Simulation summary

* initially bare Si(100), with buckled dimers (p(2×2)), after adsorbing 13.5 N per nm², 1.18 nm² cell: r2SCAN+rVV10 (remark: a rebuilt layer, which a real surface needn't reach; from a provisional projection) mean ICOHP of the intact Si–Si back bonds before modification, for surface Si bonded to 1 N of the added atoms -5.42 eV, mean ICOHP per intact Si–Si back bond in the modified surface, surface Si carrying 1 added N -3.59 eV
* Ti/Cu(111) (single adatom, 3% biaxial compression): transition-state theory on RPBE with r2SCAN+rVV10's prefactor (remark: not checked against measurements; only a scale, as the barrier is under 3 kT) k_hop per path along the easiest direction (T = 25 °C) 1.2e+12 s⁻¹, k_hop per path along the easiest direction (T = 100 °C) 1.3e+12 s⁻¹, k_hop per path along the easiest direction (T = 250 °C) 1.4e+12 s⁻¹, k_hop per path along the easiest direction (T = 400 °C) 1.4e+12 s⁻¹
* low-density amorphous SiO2, reaction Si-O + H2 → Si-H + H-O of one molecule with one Si-O bond, single typical site: bond length 1.61 Å, Si under attack with 4 O neighbors, departing O with 2 Si neighbors and a bond angle of 146°: PBE0-D3(BJ) on r2SCAN+rVV10 geometries (remark: the same calculation in r2SCAN+rVV10 missed its lab check on reaction energies; the glass is a bond-switching model; the attacked bond doesn't fully break) product-state energy with the free molecule plus empty glass as the zero of energy (negative = more stable) 1.61 eV
* reaction SiH3Cl* → SiH3* + Cl* on Si-terminated IrSi(011) (axes b < a < c) precovered with 4.4 PF3 per nm², slab area 1.57 × 10⁻¹⁴ cm² per cell: optB88-vdW//rev-vdW-DF2 (remark: not checked against measurements; an adsorbed state may be short-lived) reaction energy relative to isolated adsorbed species, without coadsorbate interactions -0.40 eV